Computed values

r2SCAN+rVV10 gives Ge incorporated on the Mo sublattice in 2H-MoTe2 a Bader charge of the Ge atom in charge state +2 of 0.18 e, a Bader charge of the Ge atom in charge state 0 of 0.22 e, a Bader charge of the Ge atom in charge state -1 of 0.25 e and a Bader charge of the Ge atom in charge state -2 of 0.25 e.